Calculated properties

Formula & Symmetry & Case & Functional & Remark & Work function [eV] \\
\hline
CaZrIr$_{2}$ intermetallic & P4/mmm & (110) facet, 9.1 Å thick & HSE03 & - & 3.78 \\
calcium lanthanum germanide Ca$_{3}$LaGe$_{2}$ & Pmc2$_{1}$ & (110) facet, 4.2 Å thick & r2SCAN & - & 2.66 \\
Sr$_{2}$In$_{2}$Al intermetallic & C2/m & (100) facet, 10.4 Å thick & PBEsol & - & 3.14 \\
RhSn4 & Ccce & (110) surface, 8.3 Å film & r2SCAN & - & 4.36 \\
TaPd2Zn & - & (110) film, about 8 Å thick, with Rh for the outermost Pd & r2SCAN & - & 4.65 \\
strontium palladium manganese germanide SrPdMnGe$_{2}$ & I-4m2 & (100) facet, 6.4 Å thick & PBEsol & - & 3.68 \\
MgYAuAg intermetallic & - & (110)-oriented slab, about 7 Å thick, with copper in place of the outermost silver & HSEsol & - & 3.19 \\
Co2Cu5 & I4/mmm & (101) surface, 10.0 Å film & r2SCAN & - & 4.46 \\
SrTiIr & P4/nmm & (100) surface, 4.3 Å film & r2SCAN & - & 2.59 \\
Ta$_{4}$Cr intermetallic & - & (100)-oriented slab, film thickness ~7 Å, {210}-oriented with respect to the parent cubic axes, Hf in place of the outermost Ta & PBEsol & - & 3.69 \\
barium copper aluminum silicide BaCuAlSi$_{2}$ & I-4m2 & (100) facet, 6.5 Å thick & LDA & - & 3.90 \\
Sr2IrO3 & - & (100) film, about 7 Å thick (on the ordered crystal's own axes), with Co for the outermost Ir & optB88-vdW & doubtful & 1.17 \\
Ba$_{3}$Mg$_{2}$ intermetallic & P4/mmm & (101) facet, 8.4 Å thick & PBEsol & - & 2.65 \\
CrSi2-type TaGe$_{2}$(0001) slab & - & 6.7 Å thick & r2SCAN & - & 4.40 \\
AgAuCuSn intermetallic & - & (010)-oriented slab, thickness ≈ 9 Å, indices referred to the ordered cell, In substituted for the outermost Ag & HSE06 & - & 4.19 \\
scandium hafnium nitride ScHf$_{2}$N$_{3}$ & P-3m1 & (10-10) facet, 5.5 Å thick & r2SCAN & - & 4.22 \\
Mg$_{3}$Y$_{2}$ intermetallic & P4/mmm & (110) facet, 7.9 Å thick & PBEsol & - & 3.65 \\
tantalum vanadium silicide TaVSi & P4/nmm & (100) facet, 12.3 Å thick & r2SCAN+SOC & - & 4.39 \\
PtZnIn intermetallic & F-43m & (110) facet, 4.3 Å thick & HSE06 & - & 4.39 \\
MgCo4Ga3 & R-3m & (11-20) surface, 6.1 Å film & HSE06 & doubtful & 4.06 \\
HfTa2Al2 & P4/mbm & (100) surface, 10.7 Å film & HISS & - & 4.17 \\
RuB & P63/mmc & (10-10) surface, 12.3 Å film & WC & - & 5.19 \\
Sr$_{4}$ZnIn intermetallic & - & (110)-oriented slab, about 8 Å thick, with gallium in place of the outermost indium & optB88-vdW & - & 2.88 \\
Heusler SnPd$_{2}$Sc(110) slab & Fm-3m & 6.9 Å thick & optB88-vdW & - & 4.07 \\
Pd$_{8}$AuZn$_{2}$ intermetallic & C2/m & (001) facet, 11.8 Å thick & HSE12 & - & 4.70 \\
scandium zirconium tin carbide ScZrSnC & P6$_{3}$mc & (10-10) facet, 11.6 Å thick & PBEsol & - & 3.32 \\
NbAu$_{4}$Ag intermetallic & P4/mmm & (110) facet, 8.1 Å thick & MS-PBEl & - & 4.59 \\
Zr$_{3}$Fe$_{2}$Rh intermetallic & - & (110)-oriented slab, approximately 9 Å thick, {110} in cubic notation & PBEsol & - & 4.13 \\
strontium rhodium boride SrRh$_{2}$B$_{2}$ & Fddd & (010) facet, 9.3 Å thick & r2SCAN & - & 3.80 \\
Rh$_{8}$Cu intermetallic & I4/mmm & (110) facet, 11.3 Å thick & r2SCAN+SOC & - & 5.09 \\
Nb$_{2}$ZrCN$_{2}$(10-10) slab & P-3m1 & 8.2 Å thick & PBEsol & - & 4.09 \\
yttrium aluminum carbide Y$_{6}$Al$_{2}$C & Fm-3m & (111) facet, 16.6 Å thick & r2SCAN+SOC & - & 3.63 \\